Computed values

[HSE06 ΔSCF on r2SCAN+rVV10 geometries] bare, unpassivated (001) surface of the monoclinic polymorph of HfO2, surface Hf atom (bonded to 5 O, and to Cl of the adsorbate; 1.2 Å below the adsorbate-free surface's top heavy atom; one of 2 alike) beside reacted AlCl3 (split into AlCl2 (on Hf and O) and Cl (on Hf)), at a coverage of 0.95/nm² (remark: its lab check passed, but had no case like this; the surface is metastable, as it has a lower form; other products may be lower; less sure for a transition metal in a compound): core-level Hf 4f7/2 binding-energy shift (relative to the substrate's own line) = 0.10 eV
[HSE06 ΔSCF on r2SCAN+rVV10 geometries] GaN(10-10), with one F on each top Ga and one H on each top N, Hf atom (in Cl4Hf; bonded to 4 Cl, and to 2 F of the surface) of reacted HfCl4 (turned into Cl4FHf (with F from the slab, on F and Ga)), at a coverage of 1.01/nm² (remark: not checked against measurements; other products may be lower; less sure for a transition metal in a compound): core-level Hf 4f7/2 binding-energy shift (relative to Hf bonded to 4 Cl in gaseous HfCl4) = -1.18 eV
[r2SCAN ΔSCF on r2SCAN+rVV10 geometries] a-InGaZnO4 functionalized with OH at 6.9 groups/nm², Hf atom (in C4H12HfN2; bonded to 2 N, and to 3 O of the surface) of the adsorbed product of the step O-H* + O-Hf(NMe2)3* → (O)2Hf(NMe2)2* + HNMe2 (earlier: Hf(NMe2)4 binds at O-H and loses NMe2 as HNMe2), at a coverage of 0.86/nm² (remark: not checked against measurements; one small patch, and a learned potential made the glass; the surface is metastable, as it has a lower form; the product may have lower forms; less sure for a transition metal in a compound): core-level Hf 4f7/2 binding-energy shift (relative to Hf bonded to 4 N in gaseous Hf(NMe2)4) = -0.11 eV, initial-state part of the Hf 4f7/2 shift (relative to Hf bonded to 4 N in gaseous Hf(NMe2)4) = 0.59 eV, final-state (screening) part of the Hf 4f7/2 shift (relative to Hf bonded to 4 N in gaseous Hf(NMe2)4) = -0.70 eV
[PBEsol ΔSCF on r2SCAN+rVV10 geometries] a-Al2O3 functionalized with OH at 7.2 groups/nm², Hf atom (in C16H41HfN4; bonded to 4 N, and to O of the surface) of reacted Hf(NEt2)4 (turned into C16H41HfN4 (with H from the slab, on O)), at a coverage of 0.45/nm² (remark: not checked against measurements; one small patch, and a learned potential made the glass; the surface is metastable, as it has a lower form; other products may be lower; less sure for a transition metal in a compound): core-level Hf 4f7/2 binding-energy shift (relative to Hf bonded to 4 N in gaseous Hf(NEt2)4) = -0.05 eV
[PBEsol ΔSCF on r2SCAN+rVV10 geometries] clean (110) surface of molybdenum, Hf atom (bonded to 4 O, and to Mo of the surface) of intact adsorbed Hf(OtBu)4, at a coverage of 0.65/nm² (remark: not checked against measurements; less sure for a transition metal in a compound): core-level Hf 4f7/2 binding-energy shift (relative to Hf bonded to 4 O in gaseous Hf(OtBu)4, after adding the adsorbate-free surface's work function) = -1.06 eV
[HSE06 ΔSCF on r2SCAN+rVV10 geometries] ZrO2(001) (monoclinic, hydroxylated, bridging OH at 7.5 nm⁻²), Hf atom (in C6H16HfN2; bonded to 2 N, and to 3 O of the surface) of the adsorbed product of the step O-H* + O-Hf(NEtMe)3* → (O)2Hf(NEtMe)2* + HNEtMe (earlier: Hf(NEtMe)4 binds at O-H and loses NEtMe as HNEtMe), at a coverage of 0.93/nm² (remark: not checked against measurements; the product may have lower forms; less sure for a transition metal in a compound): core-level Hf 4f7/2 binding-energy shift (relative to Hf bonded to 4 N in gaseous Hf(NEtMe)4) = 0.56 eV
[r2SCAN ΔSCF on r2SCAN+rVV10 geometries] bare GaAs(110) surface, Hf atom (bonded to 4 N, and to As of the surface) of intact adsorbed Hf(NMe2)4, at a coverage of 0.74/nm² (remark: not checked against measurements; less sure for a transition metal in a compound): core-level Hf 4f7/2 binding-energy shift (relative to Hf bonded to 4 N in gaseous Hf(NMe2)4) = 0.77 eV, initial-state part of the Hf 4f7/2 shift (relative to Hf bonded to 4 N in gaseous Hf(NMe2)4) = 2.32 eV, final-state (screening) part of the Hf 4f7/2 shift (relative to Hf bonded to 4 N in gaseous Hf(NMe2)4) = -1.55 eV
[r2SCAN ΔSCF on r2SCAN+rVV10 geometries] hydroxylated anatase TiO2(001), with 4.7 terminal OH per nm², Hf atom (bonded to 4 N, and to 2 O of the surface) of intact adsorbed Hf(NMe2)4, coverage 0.78 per nm² (remark: not checked against measurements; the real surface's full reconstruction is left out; at best metastable, as a reacted form is lower; less sure for a transition metal in a compound): core-level Hf 4f7/2 binding-energy shift (relative to Hf bonded to 4 N in gaseous Hf(NMe2)4) = 1.23 eV, initial-state part of the Hf 4f7/2 shift (relative to Hf bonded to 4 N in gaseous Hf(NMe2)4) = 2.36 eV, final-state (screening) part of the Hf 4f7/2 shift (relative to Hf bonded to 4 N in gaseous Hf(NMe2)4) = -1.13 eV
[r2SCAN ΔSCF on r2SCAN+rVV10 geometries] bare Pd(111), Hf atom (bonded to 4 Cl, and to 3 Pd of the surface) of intact adsorbed HfCl4, coverage 0.95 per nm² (remark: not checked against measurements; less sure for a transition metal in a compound): core-level Hf 4f7/2 binding-energy shift (relative to Hf bonded to 4 Cl in gaseous HfCl4, after adding the adsorbate-free surface's work function) = -3.25 eV, initial-state part of the Hf 4f7/2 shift (relative to Hf bonded to 4 Cl in gaseous HfCl4, after adding the adsorbate-free surface's work function) = -0.40 eV, final-state (screening) part of the Hf 4f7/2 shift (relative to Hf bonded to 4 Cl in gaseous HfCl4, after adding the adsorbate-free surface's work function) = -2.85 eV
[HSE06 ΔSCF on r2SCAN+rVV10 geometries] bare diamond(100), with symmetric dimers (2×1), Hf atom (in C8H23HfN4; bonded to 4 N, and to C of the surface) of reacted Hf(NMe2)4 (split into C8H23HfN4 (on C) and H (on C)), coverage 0.99 per nm² (remark: not checked against measurements; other products may be lower; less sure for a transition metal in a compound): core-level Hf 4f7/2 binding-energy shift (relative to Hf bonded to 4 N in gaseous Hf(NMe2)4) = 0.39 eV